Computed values

We ran DD-PBE0 on HSE06 geometries on the Ca_Ga–Li_Ga center in hexagonal GaN (charge -2, spin 1/2, about Cs symmetry, nucleus: N with 4 Ga at 1.93 to 1.97 Å, 2.91 Å from the atom with the most spin, mean of 2 alike) and found that its isotropic ¹⁴N hfcc is 3.11 MHz, its nitrogen-14 anisotropic hyperfine parameter (A∥ − a)/2 is 1.88 MHz, its quadrupolar coupling constant CQ for nitrogen-14 is 0.25 MHz and its atomic spin population (Voronoi partitioning) is 0.032 electrons.

We ran ωB97M-V/SMD//B3LYP-D4 on Ge-H scission by NH2O⁻ (aq., GeH2(SiH3)-H cluster for SiGe) (3 further explicit waters, etchant at 1 mol/L, associative path) (remark: this method missed its lab check; in ωB97M-V/SMD it lies below a neighboring minimum, so is no barrier from that side) and found that its G(TS1) − G(separated reactants) for Ge–O formation at 25 °C is 75.4 kJ mol⁻¹.

We ran HISS on Ti on B's site in cubic BAs (space group F-43m) (net spin 1 μB at charge 0 and 2 μB at charge -1) and found that its ΔQ (0/-1) is 0.55 amu^½ Å and its largest atom displacement on changing charge state, 0/-1 is 0.02 Å.

We ran r2SCAN+rVV10 on one NO molecule in amorphous SiO2 structure of typical density obtained via bond-switching moves (at one cell's lowest site, centred 2.8 Å from the nearest atom of the undisturbed glass, closest contact N to O 2.82 Å) (remark: not checked against measurements; the glass is a bond-switching model; the search can miss sites where the gas takes an electron or reacts) and found that its incorporation energy relative to the isolated gas species (negative if bound) is -0.36 eV and its ZPE correction to E_sol is 0.03 eV.

When Pd_i migration in NbSi2 (space group P6222) is calculated with PBEsol on r2SCAN geometries (remark: not checked against measurements), the energy barrier for migration parallel to [100] is 1.28 eV, the barrier to long-range 3D migration is 1.72 eV and the dissolution energy of Pd at the rate-limiting saddle point (reference: bulk palladium) is 3.94 eV.

When the Au_Si–Te_Si center in c-Si (charge +1, spin 1, about C3v symmetry, nucleus: Au with 3 Si at 2.40 Å and 1 Te at 2.74 Å, part of the defect and with the most spin) is calculated with HSE06 (remark: transition-metal guests' couplings missed their lab check; the ground state is unsure; the orbital term is left out, and may be large), the smallest-magnitude principal value of the ¹⁹⁷Au hyperfine tensor is -41.6 MHz, the A(¹⁹⁷Au) principal value (second largest in magnitude) is -41.6 MHz, the largest-magnitude principal value of the ¹⁹⁷Au hyperfine tensor is -75.9 MHz and the core-polarisation part of the ¹⁹⁷Au Fermi-contact coupling is -2.83 MHz.

When N_O + H near the interface of amorphous Al2O3 on amorphous InGaZn4O7 (2.2 Å into the amorphous InGaZn4O7 from interface 1) is calculated with HSE06 (remark: one site in one model; the passivant doesn't stay bonded at the defect), the net magnetic moment (spin only) in charge state +4 is 2 μ_B and the max. Hirshfeld spin per atom (N, q = +4) is 1.02 μ_B.

We ran HSE06 on r2SCAN geometries on an O atom (bonded to 3 In and 1 Ga; 2.56 Å from the defect) at an O vacancy holding one H (charge -1; as H on metal; the missing O was bonded to 1 In and 2 Ga; nearest metals Ga at 1.7 Å, Ga at 1.9 Å, In at 1.9 Å, In at 3.2 Å and In at 3.3 Å) in amorphous In-Ga mixed oxide with a molar In-to-Ga ratio of 2:1 (remark: such values missed their lab check; a learned potential made the glass; it may ionize in a larger cell; metals trap two of the electrons, and in HSE06 such forms are almost never as stable as charge +1) and found that its ¹⁷O quadrupole coupling C_Q (eQV_zz/h) is 1.92 MHz.